Relaxed structures from a DFT study of IrCl adsorbed on Al/Ir-terminated IrAl(110) precovered with 6.8 Al(CH3) per nm²

They can include metastable forms and reference structures, such as a clean host or a free molecule. Learned potentials proposed many of the starting structures, and made any amorphous part.

A slab (Al39C7ClH21Ir33), relaxed in rev-vdW-DF2 with the first 32 atoms held:
101
Lattice="10.4141 0 0 -3.4714 9.8185 0 0 0 25" pbc="T T F"
Ir 0.868 1.227 6
Al 3.471 1.227 6
Ir 6.075 1.227 6
Al 8.678 1.227 6
Al 0 3.682 6
Ir 2.603 3.682 6
Al 5.207 3.682 6
Ir 7.81 3.682 6
Ir -0.868 6.136 6
Al 1.736 6.136 6
Ir 4.339 6.136 6
Al 6.943 6.136 6
Al -1.736 8.591 6
Ir 0.868 8.591 6
Al 3.471 8.591 6
Ir 6.075 8.591 6
Al 0 0 8.126
Ir 2.603 0 8.126
Al 5.207 0 8.126
Ir 7.81 0 8.126
Ir -0.868 2.455 8.126
Al 1.736 2.455 8.126
Ir 4.339 2.455 8.126
Al 6.943 2.455 8.126
Al -1.736 4.909 8.126
Ir 0.868 4.909 8.126
Al 3.471 4.909 8.126
Ir 6.075 4.909 8.126
Ir -2.603 7.364 8.126
Al 0 7.364 8.126
Ir 2.603 7.364 8.126
Al 5.207 7.364 8.126
Ir 7.833 3.666 10.242
Ir -0.843 6.111 10.226
Al 1.746 6.147 10.245
Al 6.933 6.135 10.235
Ir 4.332 6.153 10.243
Al -1.736 8.589 10.238
Ir 6.041 8.609 10.242
Ir 0.854 1.242 10.261
Al 3.47 1.225 10.272
Ir 6.074 1.218 10.277
Al 8.677 1.226 10.261
Al 0.006 3.685 10.251
Ir 2.608 3.678 10.255
Al 5.204 3.68 10.262
Ir 0.874 8.595 10.254
Al 3.475 8.596 10.258
Ir 6.046 4.861 12.345
Ir -2.602 7.396 12.292
Ir 2.538 0.04 12.391
Al 5.211 0.032 12.429
Al 1.736 2.461 12.425
Al 6.948 2.453 12.378
Ir 0.895 4.909 12.433
Al 3.49 4.914 12.395
Al 8.586 4.975 12.391
Al -0.047 7.301 12.35
Ir 2.685 7.353 12.393
Al -3.461 9.795 12.377
Ir 7.845 0.002 12.51
Ir -0.865 2.499 12.477
Ir 4.314 2.452 12.499
Al 5.272 7.307 12.499
Ir 0.787 8.486 14.316
Al 8.833 1.178 14.432
Al 5.366 3.753 14.383
Al -0.163 3.897 14.396
Al -1.776 8.305 14.442
Al 3.449 1.107 14.504
Al 1.811 6.162 14.479
Al 3.33 8.673 14.526
H 2.799 4.261 15.943
H 6.56 7.966 15.866
C 2.737 5.355 16.022
H 3.763 5.75 16.102
C -2.783 8.027 16.102
H 1.942 2.434 16.165
C -0.527 4.437 16.25
C 9.247 1.24 16.349
C 2.705 1.643 16.251
C 5.852 3.602 16.279
H -0.436 5.531 16.357
C 3.796 8.524 16.439
H -0.203 1.739 16.515
H 6.317 2.622 16.483
H 8.861 4.152 16.531
H 6.578 4.388 16.54
H -2.472 7.038 16.481
Cl 0.459 8.154 16.64
H 2.238 0.763 16.716
H 4.819 8.192 16.659
H 9.316 0.234 16.774
H 8.485 1.794 16.919
H 3.476 2.004 16.948
H 3.089 7.824 16.899
H -2.615 8.753 16.909
H 3.636 9.495 16.934
H 4.991 3.703 16.953
H 0.157 3.979 16.98
H 2.228 5.592 16.97

A slab (Al39C7ClH21Ir33), relaxed in rev-vdW-DF2 with the first 32 atoms held:
101
Lattice="10.4141 0 0 -3.4714 9.8185 0 0 0 25" pbc="T T F"
Ir 0.868 1.227 6
Al 3.471 1.227 6
Ir 6.075 1.227 6
Al 8.678 1.227 6
Al 0 3.682 6
Ir 2.603 3.682 6
Al 5.207 3.682 6
Ir 7.81 3.682 6
Ir -0.868 6.136 6
Al 1.736 6.136 6
Ir 4.339 6.136 6
Al 6.943 6.136 6
Al -1.736 8.591 6
Ir 0.868 8.591 6
Al 3.471 8.591 6
Ir 6.075 8.591 6
Al 0 0 8.126
Ir 2.603 0 8.126
Al 5.207 0 8.126
Ir 7.81 0 8.126
Ir -0.868 2.455 8.126
Al 1.736 2.455 8.126
Ir 4.339 2.455 8.126
Al 6.943 2.455 8.126
Al -1.736 4.909 8.126
Ir 0.868 4.909 8.126
Al 3.471 4.909 8.126
Ir 6.075 4.909 8.126
Ir -2.603 7.364 8.126
Al 0 7.364 8.126
Ir 2.603 7.364 8.126
Al 5.207 7.364 8.126
Ir 0.844 1.244 10.249
Al 0.01 3.683 10.246
Ir -0.846 6.124 10.231
Al 1.742 6.145 10.244
Al 6.937 6.135 10.244
Al -1.73 8.595 10.238
Ir 0.88 8.581 10.242
Ir 6.054 8.612 10.243
Al 3.471 1.219 10.258
Ir 6.076 1.22 10.272
Al 8.68 1.224 10.259
Ir 2.609 3.681 10.253
Al 5.205 3.677 10.271
Ir 7.809 3.675 10.26
Ir 4.353 6.127 10.26
Al 3.471 8.596 10.251
Ir 2.593 0.046 12.328
Al 8.67 4.926 12.341
Ir 7.764 7.322 12.319
Al 5.221 0.036 12.438
Al 1.746 2.445 12.405
Al 6.958 2.437 12.375
Ir 0.897 4.909 12.432
Al 3.484 4.906 12.407
Al -0.106 7.332 12.405
Ir 2.654 7.344 12.367
Al 5.196 7.369 12.403
Al -3.388 9.759 12.422
Ir 7.855 0.006 12.492
Ir -0.85 2.471 12.473
Ir 4.333 2.465 12.472
Ir 6.076 4.891 12.5
Ir 0.825 8.48 14.325
Al 8.872 1.127 14.424
Al 5.316 3.555 14.431
Al -0.109 3.846 14.391
Al 7.034 6.315 14.376
Al 3.315 1.023 14.484
Al 1.811 6.165 14.483
Al 3.26 8.716 14.505
H 2.91 4.274 15.922
H 1.87 2.529 16.038
C 2.811 5.366 15.997
H 3.823 5.803 16.032
C 2.553 1.678 16.177
C 9.387 1.062 16.315
C 5.848 3.156 16.283
C -0.418 4.341 16.271
C 6.996 6.522 16.322
H 6.911 3.4 16.433
H -0.444 5.439 16.379
C 3.739 8.596 16.422
H -0.177 1.721 16.519
H 5.706 2.087 16.512
Cl 0.109 8.274 16.538
H 9.694 0.037 16.573
H 1.988 0.848 16.625
H -1.372 3.935 16.642
H 7.4 7.513 16.585
H 4.771 8.299 16.647
H 5.979 6.43 16.732
H 7.624 5.774 16.827
H 3.315 1.986 16.909
H 0.374 3.967 16.936
H 3.047 7.885 16.89
H 3.556 9.57 16.903
H 8.57 1.343 16.996
H 5.272 3.735 17.021
H 2.336 5.585 16.967
